Computed values

DFT (r2SCAN) predicts that interstitial H in a stack of monoclinic HfO<sub>2</sub>(001) sandwiched between Ti<sub>3</sub>AlC(001) electrodes (interface 1, 4.1 Å on the electrode side, density per area 7.5×10¹³ cm⁻²) (remark: one site in one model) has a length of the shortest bond formed by the H atom, with Ti of 2.03 angstrom and a QTAIM atomic charge of H of -0.93 e.